{"formula": "AlN", "case": "(Ga_Al + V_N) complex, charge +2, spin 1/2, about Cs symmetry, nucleus: Al with 3 N at 1.82 Å, 3.63 Å from the atom with the most spin", "xc": "HSE06 hybrid DFT", "remark": "the isotropic part lacks core polarization", "principal ²⁷Al hyperfine value (smallest in size) [MHz]": -2.84, "principal ²⁷Al hyperfine value (middle in size) [MHz]": -9.39, "principal ²⁷Al hyperfine value (largest in size) [MHz]": -9.39}